Simulation summary

O-adsorbed NiSi(010) (0.9 atoms/nm² on the bare surface, Pnma setting with b shortest), reaction O(g) → O(surface), cell area 1.13 nm²; r2SCAN+rVV10 (remark: not checked against measurements; a rebuilt layer, which a real surface needn't reach; the starting surface has a lower form); mean energy of reaction for building up this coverage from zero -6.61 eV
initially bare α-Al2O3(1-102), after replacing 12.3 O per nm² by S, reaction O(surface) + H2S(g) → S(surface) + H2O(g), cell area 1.22 nm²; RPA@PBEsol//r2SCAN+rVV10 (remark: not checked against measurements; a rebuilt layer, which a real surface needn't reach); mean energy of reaction for building up this coverage from zero 0.86 eV
fluorinated anatase TiO$_2$(001) with 4.7 terminal F per nm², after replacement of 2.3 O per nm² by 2 F each, reaction O(surface) + 2 HF(g) → 2 F(surface) + H2O(g), cell area 1.28 nm²; rev-vdW-DF2//r2SCAN+rVV10 (remark: not checked against measurements; a rebuilt layer, which a real surface needn't reach); mean energy of reaction for building up this coverage from zero -1.24 eV; average reaction energy from 1.6 per nm² to this coverage -1.22 eV
diamond(100)-(2×1), with one H on each dimer atom, after replacing 7.9 H per nm² by Cl, reaction H(surface) + HCl(g) → Cl(surface) + H2(g), cell area 1.01 nm²; RPBE//r2SCAN+rVV10 (remark: r2SCAN+rVV10 missed its lab check on metals); mean energy of reaction for building up this coverage from zero 1.16 eV; average reaction energy from 4.0 per nm² to this coverage 1.34 eV
initially bare Pd(100), after adsorbing 19.8 Cl per nm², reaction 1/2 Cl2(g) → Cl(surface), 1.21 nm² cell; r2SCAN+rVV10 (remark: this method missed its lab check; a rebuilt layer, which a real surface needn't reach; its electronic state is in doubt; r2SCAN+rVV10's magnetism here may be an artefact); mean energy of reaction for building up this coverage from zero -1.30 eV; average reaction energy from 13.2 per nm² to this coverage -0.95 eV
initially bare 4H-SiC(11-20), after adsorbing 7.5 O per nm², reaction 1/2 O2(g) → O(surface), 1.07 nm² cell; r2SCAN+rVV10 (remark: this method missed its lab check on metals; a rebuilt layer, which a real surface needn't reach); mean energy of reaction for building up this coverage from zero -4.42 eV; average reaction energy from 3.7 per nm² to this coverage -4.75 eV
initially bare W(110), after adsorbing 10.6 I per nm², reaction I(g) → I(surface), 0.85 nm² cell; RPBE//r2SCAN+rVV10 (remark: r2SCAN+rVV10 missed its lab check; a rebuilt layer, which a real surface needn't reach); mean energy of reaction for building up this coverage from zero -1.71 eV
H-covered rutile SnO$_2$(110) at 4.7 H/nm², starting from the bare surface, reaction 1/2 H2(g) → H(surface), cell area 1.29 nm²; r2SCAN+rVV10 (remark: not checked against measurements; a rebuilt layer, which a real surface needn't reach; electrons probably enter the slab's conduction band, so it's sensitive to the cell and method; sensitive to the slab's thickness); mean energy of reaction for building up this coverage from zero -0.81 eV; average reaction energy from 3.1 per nm² to this coverage -0.53 eV